Task: estimate the GGA-PBEsol result for the CuPd2Hf(100) surface (Pmmn, no. 59) (4.5 Å film).
Answer: work function 4.68 eV

Task: estimate the HSE result for MgZnAgF5 (Cmc21).
Answer: energy of mixing from Mg2AgF5 and Zn2AgF5 in the Cmcm structure -0.232 meV/atom

Task: estimate the HSE result for nitrogen-site phosphorus (PN) (site 1 of 3) in NaC4N3 (P-1, no. 2) (1 in 18).
Answer: computed widest gap near the Fermi level 3.592 eV and computed gap between filled and empty levels 3.592 eV

Q: What does HSE give for O substituting for N (site 2 of 2) in MgCN2 (Pnma) (1 in 16)?
A: The substitution energy is -0.35 eV.